According to r2SCAN, RbSrSi₂NH₆F₂₂ (space group No. 1) has a B0 of 15 GPa. According to HSE06, NaSrI₃ (space group No. 148) has a calculated electronic band gap of 4.93 eV. At the r²SCAN+rVV10 level, MgPNS₂ (space group No. 132) shows a cell volume per atom of 20.0 Å3/atom. According to r2SCAN, ZnHf₂O₅ (space group No. 9) has a formation energy per atom of -3.18 eV/atom.